Simulation summary

Crystal  Symmetry  Method  Remark  E_mix (ref. Rb2LaBiTe4 and Rb2LaBiS4, both P2/m) [meV per atom]
Rb2LaBiTe2S2  P2/m  DFT (r2SCAN)  doubtful: the cell and its end members may not have kept one structure  40.81